{"formula": "trigonal AlB2N2P", "sg": "P3m1", "xc": "DFT (r2SCAN)", "elastic constant C13 [GPa]": 72.73, "elastic constant C33 [GPa]": 552.7, "elastic constant C44 [GPa]": 140.6, "Poisson's ratio (Hill average)": 0.237, "Vickers hardness (empirical estimate) [GPa]": 20.94, "longitudinal speed of sound in a polycrystal [km/s]": 11.29}
{"formula": "hexagonal NbB2", "sg": "P6/mmm", "case": "lattice fixed to that of VB2", "xc": "r²SCAN+rVV10", "elastic constant C13 [GPa]": 433.7, "elastic constant C33 [GPa]": 929.2, "elastic constant C44 [GPa]": 436.1, "Poisson's ratio (Hill average)": 0.249, "longitudinal speed of sound in a polycrystal [km/s]": 11.46, "transverse speed of sound in a polycrystal [km/s]": 6.630}
{"formula": "Mg2CdZnSe4", "sg": "P3m1", "xc": "BLYP+D3(BJ)", "elastic constant C13 [GPa]": 38.12, "elastic constant C33 [GPa]": 91.76, "elastic constant C44 [GPa]": 12.34, "Poisson's ratio (Hill average)": 0.369, "longitudinal speed of sound in a polycrystal [km/s]": 4.134, "transverse speed of sound in a polycrystal [km/s]": 1.886}
{"formula": "trigonal Al3PAs2", "sg": "P3m1", "xc": "revPBE", "elastic constant C13 [GPa]": 33.45, "elastic constant C33 [GPa]": 143.0, "elastic constant C44 [GPa]": 37.83, "Poisson's ratio (Hill average)": 0.246, "Vickers hardness (empirical estimate) [GPa]": 6.453, "longitudinal speed of sound in a polycrystal [km/s]": 6.362}